Calculated properties

When LaYInAl in P4mm, No. 99 is calculated with r²SCAN (remark: metallic, and in good metals electrons carry most of the heat), the K/G is 2.04, the longitudinal speed of sound is 4.08 km s⁻¹, the transverse elastic wave velocity v_t is 2.22 km s⁻¹, the mean acoustic wave velocity is 2.48 km s⁻¹, the Θ_D is 246 K and the minimum lattice thermal conductivity is 0.53 W/mK.
We ran r²SCAN on NaAg₄F₅ in I4/m, No. 87 and found that its K/G is 4.68, its longitudinal speed of sound is 3.57 km s⁻¹, its transverse elastic wave velocity v_t is 1.46 km s⁻¹, its mean acoustic wave velocity is 1.65 km s⁻¹, its Θ_D is 205 K and its minimum lattice thermal conductivity is 0.63 W/mK.